Cs2Ni3Te4 in Fmmm; WC (remark: doubtful: the gap is so narrow that the bands may be inverted); hole effective mass (harmonic mean over directions) 0.899 m0
TaZrSi(0 0 1) surface in I4/mmm, thickness t = 14.6 Å; GGA-PBEsol; specific surface energy 1.99 J/m2
PbTe2 in Pa-3, neutral lead antisite on the tellurium site, 24-atom simulation cell; GGA-PBEsol; computed occupied-unoccupied gap 0.000 eV
ZnPd3O6 in Cmmm, neutral vacant palladium site (6-fold site), 40-atom simulation cell; SOGGA11 (remark: doubtful: the moment doesn't fit the electron count, so bands are partly filled on this k-mesh); net spin magnetisation per cell 3.056 Bohr magnetons; maximum atom-resolved spin moment 0.233 Bohr magnetons
MoW9Ta2 in I4/mmm, neutral vacant tungsten site (site 1 of 4), 24-atom cell, chemical potentials of the pure elements; r²SCAN+SOC; defect formation energy 3.83 eV
Si3GeS4 in Cm; HSE06+D3(BJ); computed energy band gap 0.65 eV
Fe4ZrP2 in P4_2/mnm; r²SCAN; length of lattice vector a 7.024 angstrom; c-axis length 3.633 angstrom
Pb3HgTe4 in Pm-3m; PET-OMat-S (machine-learned potential) (remark: doubtful: the cell and its end members may not have kept one structure); alloy formation enthalpy from the Fm-3m parent compounds PbTe and HgTe 21.69 meV/atom
Sn2TiWS8 in C2/m, neutral sulfur antisite on the tin site, 24-atom cell, chemical potentials of the pure elements; r²SCAN (remark: doubtful: the cell's symmetry or starting geometry may have kept it from a lower structure); defect formation energy 2.65 eV
Pt6CrMn in P4/mmm; HSE; density of states within about 0.4 eV of the Fermi energy 0.578 states/eV per atom; spin polarization near EF 25.91 %; maximum atom-resolved spin moment 4.319 Bohr magnetons
Zn4VTi(1 1 0) surface in P4/mmm, thickness t = 3.8 Å; GGA-PBEsol; vacuum work function 4.26 eV
Sc3Ni2Ga in P4/mmm, (110) surface, 4.5 Å film; GGA-PBEsol; vacuum work function 3.34 eV